| Crystal | Theory | Remark | Result |
|---|---|---|---|
| gas-phase dissociation [(TaCl5)2]⁺ → TaCl5⁺ + TaCl5 | ωB97M-V//ωB97X-D3(BJ) | not checked against measurements | dissociation energy at 0 K 1.20 eV |
| C₂H₅* dissociation to CH₃CH* + H* on Si-terminated PtSi(011) (cell axes ordered b < a < c) | r2SCAN+rVV10//rev-vdW-DF2 | not checked against measurements | reaction energy (each species adsorbed separately) 0.75 eV |